Calculations on Va_{Cu}× in Cu2Na2TeO6 in #12 (supercell size: 33 atoms, reference: pure elements) with r2SCAN yield a formation energy of 2.5 eV.
Calculations on Va_{Ca}× (10-fold site) in In2Ca3As4 in #58 (supercell size: 36 atoms, reference: pure elements) with optB88-vdW (remark: doubtful: it includes the strain energy of another functional's geometry) yield a formation energy of 3.9 eV.
With MACE-MPA-0 (machine-learned potential), we obtain for Va_{Ge}× (site 1 of 5) in SnGe5N8 in #6 (supercell size: 28 atoms, reference: pure elements) a formation energy of 8.2 eV.
With LDA, we obtain for Ru_{Cu}× in Al4CuRu in #166 (supercell size: 24 atoms, reference: pure elements) (remark: doubtful: it includes the strain energy of another functional's geometry) a formation energy of -0.2 eV.
With PBEsol+D3, we obtain for Sb_{Al}× (site 1 of 3) in Al3In2AsSb4 in #8 (supercell size: 30 atoms, reference: pure elements) (remark: doubtful: it includes the strain energy of another functional's geometry) a formation energy of 1.4 eV.
With PET-OMat-S+D3(BJ) (machine-learned potential), we obtain for a neutral Se vacancy (6-fold site) in laitakarite (Bi4Se3) in R-3m (28-atom cell, Se-rich) a formation energy of 2.1 eV.
With PW91, we obtain for a neutral P interstitial in Al2PAs in Cm (36-atom cell, from the pure elements) (remark: doubtful: it includes the strain energy of another functional's geometry) a formation energy of 3.5 eV.
With PBEsol, we obtain for Va_{O}× (6-fold site) in HfCa6O8 in #225 (supercell size: 30 atoms, reference: pure elements) a formation energy of 7.1 eV.
With r2SCAN, we obtain for a neutral Si vacancy (next to 4 C) in Si5C3 in P1 (32-atom cell, C-rich) a formation energy of 4.4 eV.
Calculations on Va_{Sn}× (site 2 of 2) in Sn2ZrHfS8 in #156 (supercell size: 36 atoms, reference: pure elements) with PBE+D3(BJ) yield a formation energy of 3.5 eV.
Calculations on Va_{Cd}× (11-fold site) in gamma-brass Cd8Au5 (26-atom cell, Au-rich growth conditions) with MACE-MPA-0 (machine-learned potential) yield a formation energy of -0.2 eV.
With LDA, we obtain for Va_{Co}× (site 2 of 2) in NiCo3Si8 in #65 (supercell size: 24 atoms, reference: pure elements) (remark: doubtful: it includes the strain energy of another functional's geometry) a formation energy of 3.1 eV.
Calculations on Te_{Sb}× (site 3 of 4) in Sb4Se3Te3 in #1 (supercell size: 30 atoms, reference: pure elements) with PBE yield a formation energy of 1.0 eV.
Calculations on a neutral Zr vacancy in ZrAlB4 in Pmmm (24-atom cell, from the pure elements) with PBE yield a formation energy of 3.4 eV.
Calculations on Al_{Sc}× (site 3 of 3) in AlSc7N8 in #65 (supercell size: 32 atoms, reference: pure elements) with r2SCAN (remark: doubtful: it includes the strain energy of another functional's geometry) yield a formation energy of 2.0 eV.
With PBEsol, we obtain for a neutral Sn interstitial in alpha-Sn in Fd-3m (32-atom cell, from the pure elements) a formation energy of 1.7 eV.
With PET-MAD-S 1.6 (machine-learned potential), we obtain for Va_{C}× (6-fold site) in Ga4C3 in #166 (28-atom cell, Ga-rich growth conditions) a formation energy of 1.1 eV.
With PBE+D3, we obtain for a neutral As vacancy (site 3 of 5) in In3Al3PAs5 in Pmm2 (24-atom cell, from the pure elements) (remark: doubtful: it includes the strain energy of another functional's geometry) a formation energy of 2.3 eV.
With SevenNet-0 (machine-learned potential), we obtain for Zr_{Ti}× in TiZrN2 in #123 (+1.5% biaxial (001) strain, 32-atom supercell, elemental reference states) a formation energy of -0.1 eV.
Calculations on Va_{Be}× (4-fold site) in Be3BaO4 in #190 (supercell size: 64 atoms, reference: pure elements) with RPBE (remark: doubtful: it includes the strain energy of another functional's geometry) yield a formation energy of 8.0 eV.
Calculations on Va_{Pb}× in PbMg5 in #155 (24-atom cell, Mg-rich growth conditions) with PBE+D3(BJ) (remark: doubtful: it includes the strain energy of another functional's geometry) yield a formation energy of 1.0 eV.
With SevenNet-0 (machine-learned potential), we obtain for Se_{Te}× (site 2 of 2) in In4TeSe2S in #156 (supercell size: 48 atoms, reference: pure elements) (remark: doubtful: it includes the strain energy of another functional's geometry) a formation energy of -0.7 eV.
With r2SCAN, we obtain for Va_{Ag}× in AgTi in #129 (32-atom cell, Ag-rich growth conditions) (remark: doubtful: it includes the strain energy of another functional's geometry) a formation energy of 0.9 eV.
Calculations on Va_{N}× in Cu4BN2Cl in #123 (supercell size: 32 atoms, reference: pure elements) with PET-OMat-S (machine-learned potential) yield a formation energy of 2.1 eV.
Calculations on As_{Nb}× (site 2 of 3) in Nb4AsP3 in #5 (supercell size: 32 atoms, reference: pure elements) with PBE yield a formation energy of 4.1 eV.
With PET-OMAD-S (machine-learned potential), we obtain for Va_{H}× in fluorite-type LuH2 (24-atom cell, H-rich growth conditions) a formation energy of 0.8 eV.
Calculations on Ti_{Mo}× in MoTiLa2N4 in #187 (supercell size: 32 atoms, reference: pure elements) with SevenNet-0 (machine-learned potential) yield a formation energy of -2.2 eV.
With MACE-MPA-0 (machine-learned potential), we obtain for H_{i}× in NbTaC2 in #166 (supercell size: 28 atoms, reference: pure elements) a formation energy of 1.2 eV.
Calculations on Ga_{Al}× in GaAlZnSe4 in #82 (supercell size: 35 atoms, reference: pure elements) with PBEsol yield a formation energy of 0.6 eV.
With r2SCAN, we obtain for a neutral Al vacancy in K2NaAlF6 in Fm-3m (40-atom cell, from the pure elements) a formation energy of 17.9 eV.
Calculations on Va_{Br}× in rock-salt RbBr in #225 (32-atom cell, Br-rich growth conditions) with PET-OMat-S (machine-learned potential) yield a formation energy of 3.8 eV.
Calculations on Va_{Zr}× in ZrHf3N4 in #65 (+0.75% equibiaxial strain in (001) ∥ cubic {110}, supercell size: 32 atoms, pure elemental reservoirs) with PBEsol yield a formation energy of 2.7 eV.